Calculated properties

Q: What does r2SCAN+rVV10 give for an indium-on-iron substitution in FeZrBr6 in C2/m (1 in 4)?
A: The total spin moment per cell is 3.047 μ_B and the maximum site-projected spin moment is 3.573 μ_B.

Task: estimate the r²SCAN result for a neutral hydrogen-site vacancy in Mg2FeH6 in Fm-3m (36-atom cell).
Answer: total spin moment per cell 1 μ_B and maximum site-projected spin moment 0.573 μ_B

Task: estimate the LDA result for In substituting for Zn in MgZn2S3 in Cm (1 in 10).
Answer: total spin moment per cell 0.917 μ_B and maximum site-projected spin moment 0.279 μ_B

Task: estimate the r2SCAN+rVV10 result for a silver-on-niobium substitution in LiNbO2 in P63/mmc (1 in 8).
Answer: total spin moment per cell 2 μ_B and maximum site-projected spin moment 0.276 μ_B

Task: estimate the r²SCAN result for Ta substituting for Sn in stannite Cu2HgSnSe4 in I-42m (1 in 4) (remark: doubtful).
Answer: total spin moment per cell 0.481 μ_B and maximum site-projected spin moment 0.216 μ_B

Q: What does r²SCAN give for a neutral In vacancy (next to 1 N) in In3GaN2As2 in Cm (48-atom cell) (remark: doubtful)?
A: The total spin moment per cell is 0.250 μ_B and the maximum site-projected spin moment is 0.106 μ_B.

Q: What does r²SCAN give for a scandium-on-yttrium substitution (15-fold site) in Y2Co12P7 in P-6 (1 in 4) (remark: doubtful: the cells may differ in a second way, such as a distortion that only some of them made, so their differences needn't come from the stated change)?
A: The total spin moment per cell is 14.26 μ_B.

Task: estimate the HSE result for a nitrogen-on-oxygen substitution in CuAl2O4 in Fd-3m (1 in 16).
Answer: total spin moment per cell 5 μ_B and maximum site-projected spin moment 0.834 μ_B

Task: estimate the r2SCAN+rVV10 result for a neutral yttrium-site vacancy in Sr2YAgSe4 in P2/m (32-atom cell) (remark: doubtful: the moment doesn't fit the electron count, so bands are partly filled on this k-mesh).
Answer: total spin moment per cell 2.138 μ_B and maximum site-projected spin moment 0.201 μ_B

Task: estimate the r²SCAN result for an antimony-on-sulfur substitution in chalcopyrite AgAlS2 in I-42d (1 in 16).
Answer: total spin moment per cell 0.998 μ_B and maximum site-projected spin moment 0.253 μ_B

Task: estimate the TASK result for an arsenic-on-tungsten substitution in monoclinic ZnWO4 (1 in 4).
Answer: total spin moment per cell 1 μ_B and maximum site-projected spin moment 0.188 μ_B

Task: estimate the LDA result for a neutral iodine-site vacancy in Rb3OI in P63/mmc (30-atom cell) (remark: doubtful: the run may have ended in a false, metastable or unconverged electronic or spin state).
Answer: total spin moment per cell 0.000 μ_B and maximum site-projected spin moment 0.000 μ_B